AlB<sub>6</sub>N<sub>7</sub> (Fmm2) by GFN1-xTB (tight binding) → CBM effective mass 0.88 m0